## Cu₂InGa₄ in C2/m, monoclinic, under biaxial strain of -3% in the (100) plane
SOGGA results
DOS near EF (about ±0.2 eV): 0.322 states/eV per atom
avg. in-plane stress (+ = tension): -3.672 GPa